CsAgI₂ (space group C2/c) | derived from r²SCAN and from the RPA on the volume (on r²SCAN's orbitals) | RPA contraction: 5.3 %